Formula & System & Method & Bond distance R(Cu–S) to the ligand [Å] & Cu–OH2 bond length [Å] \\
\hline
[Cu(SO$_3$)(H$_2$O)]⁻(aq) & linear, singlet, ligand bound by 1 S; ligand, in any protonation state: sulfite & B3LYP-D4/C-PCM with no outer waters & 2.179 & 1.948 \\